First-principles data

r2SCAN meta-GGA gives Hf₃InC₂ [#194] an intraband plasma energy at the r2SCAN level of 3.73 eV, an electrical resistivity of a square nanowire 8 nm wide at 300 K (r2SCAN) of 25.6 uOhm cm, an electron-phonon resistivity at 77 K in the Ziman approximation of 2.58 uOhm cm, a Drude relaxation time at 300 K (r2SCAN) of 20.3 fs, a temperature coefficient of the phonon-limited resistivity at 300 K in r2SCAN of 0.397 % per K and a ratio of the largest to the smallest principal resistivity calculated with r2SCAN of 5.36. HSE06 hybrid DFT gives Ba₃Ga₃TaSi₂O₁₄ [#150] a calculated minimum direct band gap of 5.74 eV, a calculated SOC-corrected band gap of 5.62 eV, a crystal density of 5.46 g/cm3 and a formation energy with respect to competing phases of -17 meV/atom.